bismuth-doped ZrO₂, monoclinic P21/c polymorph, 6.25% cation-site substitution, 1.56% of O sites vacant as compensation, unstressed, disorder represented by a single Zr₃₀Bi₂O₆₃ quasirandom cell by r2SCAN+rVV10 => average Bader charge of Bi 1.99 e, average Bader charge of Zr 2.68 e, average Bader charge of O -1.34 e